When a zero-bias junction of FE Hf0.5Zr0.5O2(001) (Pca2_1) with Ti-terminated TiN(111) on both sides (8 cation planes thick, ordered alloy, rock-salt TiN strained to fit the film, abrupt single-domain model, polarization counted from cubic fluorite, with Sc in place of all the outermost cations and 1/2 O removed for each outermost cation at its top interface, polarized toward the top interface, at the interface that the polarization points toward) is calculated with r2SCAN+rVV10 (remark: not checked against measurements; the film became distorted at an interface; the film reconstructed here), the density of atomic contacts across the interface between film-side O and electrode-side Ti is 11.4 per nm², the shortest O(film)–Ti(electrode) distance is 2.07 Å, the average O(film)–Ti(electrode) contact distance is 2.14 Å, the density of atomic contacts across the interface between film-side Sc and electrode-side Ti is 26.5 per nm², the shortest Sc(film)–Ti(electrode) distance is 2.95 Å and the average Sc(film)–Ti(electrode) contact distance is 3.37 Å.